compound	space group	case	theory	remark	equilibrium activation energy for diffusion by the V vacancy mechanism, relative to its most stable site (V-rich limit) [eV]	equilibrium activation energy for diffusion by the N vacancy mechanism, relative to its most stable site (V-rich limit) [eV]	equilibrium activation energy for diffusion by the V vacancy mechanism, relative to its most stable site (N-rich limit) [eV]	equilibrium activation energy Q for diffusion via N vacancies in the N-rich limit, measured from its lowest-energy site [eV]
NV	P-6m2, no. 187	bismuth impurity atoms dissolved, chemical potentials bounded by the elemental phases or spontaneous vacancy formation, competing compounds not considered	PBEsol on r²SCAN geometries	the same calculation in r2SCAN missed its lab check; this route is in doubt	6.86	6.46	4.10	14.74